| crystal | system | method | remark | result |
|---|---|---|---|---|
| gaseous Ru(acac)(CO)2 | name: (acetylacetonato)dicarbonylruthenium | binary-encounter-Bethe (BEB) theory on G0W0 levels//ωB97X-D3(BJ) | not checked against measurements | total electron impact ionisation cross-section at 10 eV 0.554 Å²; total electron impact ionisation cross-section at 12 eV 1.80 Å²; total electron impact ionisation cross-section at 15 eV 4.05 Å²; total electron impact ionisation cross-section at 20 eV 9.65 Å²; total electron impact ionisation cross-section at 30 eV 18.2 Å²; total electron impact ionisation cross-section at 50 eV 25.7 Å² |
| am-InGaZnO4 with a surface OH concentration of 6.9 per nm² | surface O atom (bonded to Zn and Ga, and to Zr of the adsorbate; 0.5 Å below the adsorbate-free surface's top heavy atom) beside reacted Zr(NEtMe)4 (turned into C12H33N4Zr (with H from the slab, on Ga and O)), adsorption density 0.43 nm⁻² | r2SCAN on r2SCAN+rVV10 geometries | one small patch, and a learned potential made the glass; the surface is metastable, as it has a lower form; other products may be lower | Bader charge on O in the ground state -1.30 e; final-state partial charge on O from Bader analysis, including the charge of the core hole -0.80 e |
| 4H-carborundum | defect pair of Mg on the Si site and O on the C site, 4H polytype, charge -1, Cs symmetry, atom: the defect's O, with 2 Si and 1 Mg as neighbours | DFT (r2SCAN) | - | highest single-atom vibrational wavenumber with all other atoms frozen 613 cm^-1; middle principal Einstein frequency of the atom with the rest of the lattice held fixed 514 cm^-1; single-atom vibrational frequency in the softest direction with all other atoms frozen 363 cm^-1 |
| As dangling bond (back-bonded to two Ga) near the Al<sub>2</sub>O<sub>3</sub>/As-terminated GaAs(001) interface | 0.7 Å into the GaAs from interface 1, the upper As-terminated (001) face of GaAs against Al2O3, total charge 0, reaction: among the atoms of As• + NH3, a step that breaks As-As, Al-N and N-H and forms As-N, As-H and Al-N | r2SCAN+rVV10 | one path at one site in one model; a more direct path may be much lower; not checked against measurements | TS energy referenced to the separated reactants, neutral dangling bond and gas-phase NH3 1.74 eV |
| interstitial H inside the layer in free-standing monolayer GaS | - | r2SCAN+rVV10 | not checked against measurements | binding energy of the free neutral atom to the sheet (positive if bound) 0.74 eV |
| antipolar o-ZrO2 (Pbca) with 6.25% of cation sites occupied by Al and 6.25% by Ta | polar-phase (001) in-plane lattice, ε∥ = 0%, this phase in its lowest-energy epitaxial orientation, single quasirandom Zr28Al2Ta2O64 supercell | DFT-LDA | not checked against measurements | min(apc, bpc, cpc) 4.948 angstrom; middle pseudocubic lattice parameter 4.977 angstrom; longest edge of the pseudocubic cell 5.208 angstrom |
| a-InZnO (In:Zn = 1:2) | In atom (bonded to 6 O at 2.10 to 2.51 Å), quenched structure 6, no defects | r2SCAN with semicore states | such values missed their lab check, which had only other elements; a learned potential made the glass; the sign means little, as η is near 1 | C_Q(¹¹⁵In) -245 MHz |
| bare WO3(001) in the monoclinic phase | reaction H2O → OH* + H* (dissociative adsorption), A = 1.08 nm² per surface cell | transition-state theory on HSE06-D3(BJ)//r2SCAN+rVV10 | r2SCAN+rVV10 missed its lab check on barriers | log10 of the gas-surface reaction rate in s⁻¹ per free site at a reactant gas pressure of 1 Torr and 200 °C -1.1; log10 of the gas-surface reaction rate in s⁻¹ per free site at a reactant gas pressure of 1 Torr and 300 °C -0.7; log10 of the gas-surface reaction rate in s⁻¹ per free site at a reactant gas pressure of 1 Torr and 400 °C -0.3; log10 k (s⁻¹) for barrier crossing from the adsorbed state, 100 °C -3.1; log10 k (s⁻¹) for barrier crossing from the adsorbed state, 200 °C 0.2; log10 k (s⁻¹) for barrier crossing from the adsorbed state, 300 °C 2.4 |